{"formula": "Sr5Sn3", "sg": "Fmmm", "case": "neutral H interstitial, 32-atom cell", "xc": "BEEF-vdW", "calculated gap between filled and empty levels [eV]": 0.000}
{"formula": "scandium germanide (Sc4Ge3)", "sg": "I-43d", "xc": "hybrid DFT (HSE06)", "density of states within about 0.4 eV of the Fermi level [states/eV per atom]": 0.402, "shear modulus (Hill average) [GPa]": 57.25, "Young's modulus (Hill average) [GPa]": 141.2, "elastic constant C11 [GPa]": 187.2, "elastic constant C12 [GPa]": 38.77, "elastic constant C44 [GPa]": 48.08}
{"formula": "Zn4Se3Te", "sg": "I-42m", "xc": "DFT (PBEsol)", "volume [Å³/atom]": 23.6}
{"formula": "fluorite-type PtSn2", "sg": "Fm-3m", "case": "(110) surface, 4.6 Å film", "xc": "vdW-DF3-opt1", "density of states within about 0.2 eV of the Fermi level [states/eV per atom]": 0.687}
{"formula": "intermetallic Zr3NbCo8", "sg": "Cm", "case": "neutral Zr antisite on the Co site (site 4 of 4), 36-atom cell", "xc": "HSE12s", "density of states within about 0.4 eV of the Fermi level [states/eV per atom]": 0.678}
{"formula": "ScZrSnC", "sg": "P-6m2", "case": "N substituting for C, 1 in 8", "xc": "hybrid DFT (HSE06)", "substitution energy [eV]": -1.98}
{"formula": "intermetallic CaSn2Bi2", "sg": "R-3m", "xc": "DFT (PBEsol)", "density of states within about 0.2 eV of the Fermi level [states/eV per atom]": 0.098}
{"formula": "scandium titanium tin nitride (Sc2Ti2Sn2N)", "sg": "I4/mmm", "case": "(001) face, 22.1 Å film", "xc": "DFT (r2SCAN)", "calculated band gap [eV]": 0.00}
{"formula": "Cs2H2SSe", "sg": "P-1", "xc": "DFT (r2SCAN)", "onset of strong absorption (10 per μm) [eV]": 4.184, "reflectance at 589 nm [%]": 8.105, "refractive index at 589 nm": 1.796, "extinction coefficient at 589 nm": 0.000, "refractive index at 193 nm": 1.831, "extinction coefficient at 193 nm": 0.537}
{"formula": "yttrium zirconium boride (YZrB4)", "sg": "P6/mmm", "case": "neutral Zr antisite on the Y site, 24-atom cell, from the pure elements", "xc": "DFT (LDA)", "remark": "doubtful: it includes the strain energy of another functional's geometry", "formation energy [eV]": -0.80}
{"formula": "MoSSe", "sg": "R3m", "case": "isolated sheet, 4 layers", "xc": "r2SCAN+D3(BJ)", "cleavage energy [J/m2]": 0.48}
{"formula": "orthorhombic MgGeN2", "case": "substitutional Co impurity at the Ge site, 25% Co", "xc": "hybrid DFT (HSE06)", "lattice constant a [Å]": 5.521, "lattice constant b [Å]": 6.591, "lattice constant c [Å]": 5.166, "mean distance from the doped site to its 4 nearest neighbours [Å]": 1.881, "change in volume per atom [%]": 0.447}
{"formula": "intermetallic CeRu4Sn6", "sg": "I-42m", "xc": "HISS+SOC", "remark": "doubtful: the gap is so narrow that the bands may be crossed or inverted", "calculated smallest direct gap [eV]": 0.185}
{"formula": "(110)-oriented intermetallic ScZr4Cu surface", "sg": "P4/mmm", "case": "4.5 Å film", "xc": "DFT (PBEsol)", "work function [eV]": 3.83}
{"formula": "TaTi5C4Si2", "sg": "P-3m1", "case": "neutral vacancy on the Ti sublattice (site 3 of 3), 48-atom cell", "xc": "DFT (r2SCAN)", "mean outward shift of the defect site's first shell of neighbours [Å]": 0.094, "largest shift of a host atom [Å]": 0.115}
{"formula": "CaTaN2", "sg": "R-3m", "xc": "DFT (PBEsol)", "density of states within about 0.2 eV of the Fermi level [states/eV per atom]": 0.317, "mean Fermi velocity [10⁵ m/s]": 6.018}
{"formula": "(100)-oriented MgAg2GeTe4 surface", "sg": "I-42m", "case": "15.8 Å film", "xc": "DFT (PBEsol)", "surface energy [J/m2]": 0.44}
{"formula": "ordered V3W0.5Mo0.5", "sg": "Amm2", "case": "neutral H at an interstitial site, 32-atom cell", "xc": "DFT (r2SCAN)", "density of states within about 0.4 eV of the Fermi level [states/eV per atom]": 1.154}
{"formula": "hafnium zinc antimonide (Hf5ZnSb3)", "sg": "P63/mcm", "case": "neutral native Zn interstitial, 36-atom cell", "xc": "DFT (r2SCAN)", "density of states within about 0.4 eV of the Fermi level [states/eV per atom]": 0.421}
{"formula": "calcium yttrium hafnium arsenide (CaY2HfAs4)", "sg": "P2/m", "case": "substitutional Ta impurity at the Hf site, 1 in 4", "xc": "hybrid DFT (HSE06)", "substitution energy [eV]": 2.06}
{"formula": "hexagonal Ti5Si3", "case": "substitutional Pb impurity at the Ti site (8-fold site), 1 in 30", "xc": "DFT (LDA)", "remark": "doubtful: it includes the strain energy of another functional's geometry", "substitution energy [eV]": 4.32}
{"formula": "BaSb2AlGaO7", "sg": "R3", "xc": "PBE0", "remark": "doubtful: it includes the strain energy of another functional's geometry", "energy of mixing from BaSb2Al2O7 and BaSb2Ga2O7 in the R32 structure [meV/atom]": -0.074}
{"formula": "TiRuIrSn", "sg": "I-4m2", "case": "neutral Ru-on-Sn antisite, 32-atom cell, from the pure elements", "xc": "AM05", "remark": "doubtful: it includes the strain energy of another functional's geometry", "formation energy [eV]": 1.40}
{"formula": "(100)-oriented LaIrRhSnP surface", "sg": "P4/nmm", "case": "8.2 Å film", "xc": "DFT (LDA)", "remark": "doubtful: it includes the strain energy of another functional's geometry", "surface energy [J/m2]": 1.33}